monoclinic intermetallic Ba2Pd6GaSn (C2/m) by DFT-r2SCAN → bare conduction-electron plasma energy E_p 3.10 eV, smallest principal Drude plasma energy ħω_p 2.69 eV, lowest-energy plasmon 10.14 eV, opaque-surface solar absorptance α_sol 47 %, fraction of daylight transmitted by a 10-nm-thick film 25 %, width of the hyperbolic region 0.00 eV